First-principles data

ZnCd3SeTe3 (space group Amm2) was studied in PET-MAD-S 1.6 (machine-learned potential), where its softest optical mode frequency at q = 0 (negative if unstable) equals 31.86 1/cm.
Within vdW-DF2, C34H44 (space group P-1) (at 1.5 GPa) is found to have a me* of 3.38 m_0.
BaAgAlH6 (space group F-43m) was studied in DFT-LDA, where its volume equals 12.3 Å^3/atom.
C8H9NOS (space group P-1) was studied in rVV10 (remark: doubtful), where its me* equals 3.43 m_0.
TaPt2Se3Te3 (space group P3m1) (on the lattice of VPt2Se3Te3) was studied in DFT-LDA, where its electronic density of states near the Fermi level (within about 0.2 eV) equals 0.468 states/eV per atom.
Sr3CaS4 (space group P4/mmm) was studied in DD-RSH-CAM, where its computed band gap Eg equals 3.99 eV.
NbWSe5 (space group P21/m) (+1.6% biaxial strain in the (100) plane) was studied in r²SCAN+rVV10, where its volume equals 22.4 Å^3/atom.
LaAu (space group P63/mmc) was studied in r²SCAN+rVV10, where its electronic density of states near the Fermi level (within about 0.2 eV) equals 1.023 states/eV per atom and its average Fermi velocity equals 2.596 10⁵ m/s.